Computed values

We ran PBEsol on InAl3PSb3 (R3m, rhombohedral) and found that its bulk modulus is 56 GPa.

When AgGa3As2Se2 (P-4m2, tetragonal) is calculated with PBEsol, the bulk modulus is 64 GPa.

When Ti4IrZn3 (P4/mmm) is calculated with PET-OMat-S (machine-learned potential), the bulk modulus is 132 GPa.

When LaNiAl (C2/m, monoclinic) is calculated with MACE-MPA-0 (machine-learned potential), the bulk modulus is 57 GPa.

We ran PET-OMAD-S (machine-learned potential) on CuAl3As2Se2 (P-4m2) and found that its bulk modulus is 69 GPa.

When ZnAlGaSe4 (I-4, tetragonal) is calculated with LDA, the bulk modulus is 47 GPa.

We ran PBEsol on SrLuZn2Ga2 (P-3m1) and found that its bulk modulus is 60 GPa.

When NaAgIn2S2Te2 (C2) is calculated with HSE06, the bulk modulus is 33 GPa.

When AlZrZn2 (P4/mmm, tetragonal) is calculated with PET-MAD-S 1.6 (machine-learned potential) (remark: doubtful: it relaxed to a cell whose proportions differ from the given one's by over 8%), the bulk modulus is 100 GPa.

We ran PBEsol on Cs3Au2I (Immm) and found that its bulk modulus is 10 GPa.

When Sr4SbPBr2 (I-4m2, tetragonal) is calculated with PET-OMAD-S (machine-learned potential), the bulk modulus is 26 GPa.

We ran r2SCAN on Sc6Sn2N (Fm-3m) and found that its bulk modulus is 86 GPa.

When Ca3Mg2Cu2P4 (P-3m1, trigonal) is calculated with r2SCAN, the bulk modulus is 71 GPa.

We ran PET-OMat-S (machine-learned potential) on Ta2WTiC4 (Amm2, orthorhombic) and found that its bulk modulus is 272 GPa.

We ran PBEsol on Sr2OBr2 (Ibam, orthorhombic) and found that its bulk modulus is 35 GPa.

We ran PBEsol on Cs2N3I (P4/mbm) and found that its bulk modulus is 15 GPa.

We ran HISS+SOC on CaGeSeO6 (P312, trigonal) and found that its bulk modulus is 138 GPa.

We ran HSE06 on IrRhCuGa (F-43m, cubic) and found that its bulk modulus is 230 GPa.

When ZrTi2Al4 (I4/mmm, tetragonal) is calculated with PBEsol, the bulk modulus is 117 GPa.

We ran PBEsol on YTaO4 (I41/amd) and found that its bulk modulus is 138 GPa.

When half-Heusler VCoSn is calculated with LDA, the bulk modulus is 178 GPa.

We ran PET-OMAD-S (machine-learned potential) on B1 yttrium monosulfide and found that its bulk modulus is 96 GPa. As measured, it has a bulk modulus of 96.95 GPa.

We ran PBEsol on HfNb2C2 (R-3m, rhombohedral) and found that its bulk modulus is 239 GPa.

We ran PET-OMAD-S (machine-learned potential) on CuGeSiP3 (Cm, monoclinic) and found that its bulk modulus is 94 GPa.

When BeMg2ZnTe4 (P-42m, tetragonal) is calculated with PBEsol, the bulk modulus is 45 GPa.

When ordered Sn0.5Ge0.5Se2 (C2/m, monoclinic) is calculated with rVV10, the bulk modulus is 37 GPa.

When Y3ScC2 (R-3m, rhombohedral) is calculated with PBEsol, the bulk modulus is 65 GPa.

We ran PBEsol on CuAu-ordered CuInS2 (P-4m2) and found that its bulk modulus is 77 GPa. In the lab, CuInS2 (chalcopyrite, I-42d) shows a bulk modulus of 71.1 GPa.

When ordered In0.5Al0.5Sb (P3m1, trigonal) is calculated with PET-OMAD-S (machine-learned potential), the bulk modulus is 46 GPa.

When MgLuAu2Zn2 (P-3m1, trigonal) is calculated with PBEsol, the bulk modulus is 96 GPa.

We ran PBEsol on Li2BiSbS4 (P2/m, monoclinic) and found that its bulk modulus is 48 GPa.

We ran PBEsol on AlRuAs (P4/nmm) and found that its bulk modulus is 148 GPa.